Calculations on CdPb$_{6}$S$_{7}$ [I4/mmm, #139] with PET-OMat-S (machine-learned potential) yield a formation energy from the elements of -0.53 eV/atom.
Calculations on BrCl$_{14}$P$_{3}$ [I4/m, #87] (uniaxially strained by -3% along [110]) with DFT-HSE06 (remark: doubtful) yield a hole effective mass (harmonic mean over directions) of 5.217 mₑ.
With DFT-HSE06, we obtain for Cd$_{6}$SSe$_{4}$Te [C222, #21] a computed smallest direct gap of 1.487 eV.
Calculations on K$_{2}$MgP$_{2}$Rb$_{2}$ [R$\bar{3}$m, #166] with PBEsol+D3 yield a formation energy from the elements of -0.40 eV/atom.
With DFT-r2SCAN, we obtain for C$_{3}$Si$_{7}$ [Cm, #8] an electronic DOS in a window of about ±0.2 eV centered on the Fermi energy of 0.097 states/eV per atom.
With N12-SX, we obtain for VCoGe [P42/mmc] a computed VBM–CBM gap of 0.53 eV.
Calculations on CaCu$_{4}$P$_{2}$ [P4$_{2}$/mnm, #136] with DFT-PBEsol yield a computed VBM–CBM gap of 0.00 eV.
With MACE-MPA-0 (machine-learned potential), we obtain for Hf$_{3}$Mo$_{4}$N$_{7}$ [C2/m, #12] a formation energy from the elements of -0.93 eV/atom.
Calculations on AsTe [Fm$\bar{3}$m, #225] (+1.2% shear, axes [001] and [110]) with v2-sregTM yield a computed VBM–CBM gap of 0.00 eV.
Calculations on Ca$_{2}$FeN$_{2}$ [C2/m, #12] with DFT-HSE06 (remark: not the ground state; doubtful) yield a formation energy from the elements of -0.68 eV/atom.
With DFT (LDA), we obtain for C4H3BrN2 [P21/c] (at 1 GPa) an electron effective mass of 5.29 mₑ.
With r2SCAN0, we obtain for Mg$_{3}$STe$_{2}$ [Imm2, #44] a computed smallest direct gap of 3.970 eV.
Calculations on ramsdellite TiO2 [Pnma] (-1.5% uniaxial strain along [010]) with DFT-PBEsol yield a hole effective mass (harmonic mean over directions) of 1.817 mₑ, an E$_{strain}$ of 2.803 meV/atom and a uniaxial stress (tension positive) of -5.362 GPa. Measurements on unstrained TiO2 (anatase, I41/amd) find a hole mass of 0.8 m_e (298 K).
With vdW-DF-cx, we obtain for wolframite-type GaO$_{4}$Ta [P2/c, #13] ((001) in-plane biaxial strain of +3%) a computed smallest direct gap of 3.574 eV.
Calculations on As2SeO6 [Ccce] with HSE12s yield a computed VBM–CBM gap of 2.67 eV.
With DFT-PBEsol, we obtain for FeCo3Pt [P21/m] (at 8 GPa) an electronic DOS in a window of about ±0.2 eV centered on the Fermi energy of 0.967 states/eV per atom, a spin polarization around the Fermi energy of -49.23 % and a max. atomic spin moment m$_{s}$ of 2.574 Bohr magnetons.